1. RhPdSi (space group F-43m): r²SCAN mean Bader basin volume V_Bader of Rh 17.6 Å³, mean Bader basin volume V_Bader of Pd 17.0 Å³, mean Bader basin volume V_Bader of Si 9.7 Å³
2. Ba4Nb3O12 (space group P63mc): r²SCAN mean Bader basin volume V_Bader of Ba 22.3 Å³, mean Bader basin volume V_Bader of Nb 9.1 Å³, mean Bader basin volume V_Bader of O 13.9 Å³
3. Dy2B4O9 (space group P-1): r²SCAN mean Bader basin volume V_Bader of Dy 12.8 Å³, mean Bader basin volume V_Bader of B 1.2 Å³, mean Bader basin volume V_Bader of O 11.8 Å³
4. C5H9EuN2O8 (space group C2221): r2SCAN+rVV10 mean Bader basin volume V_Bader of N 17.8 Å³, mean Bader basin volume V_Bader of H 4.8 Å³, mean Bader basin volume V_Bader of Eu 14.6 Å³, mean Bader basin volume V_Bader of C 6.6 Å³, mean Bader basin volume V_Bader of O 15.8 Å³